Simulation summary

Calculations on W2SSe2Te (P3m1) (P3m1 order with 17% unlike pairs) with rev-vdW-DF2 (remark: doubtful: a label or description may not fit the structure that was computed) yield an energy relative to the P3m1 order with 22% unlike pairs of -1.869 meV/atom.

With CHGNet 0.3.0 (machine-learned potential), we obtain for Al3InN2As2 (P3m1) (P3m1 order with 33% unlike pairs) an energy relative to the P3m1 order with 22% unlike pairs of 0.000 meV/atom.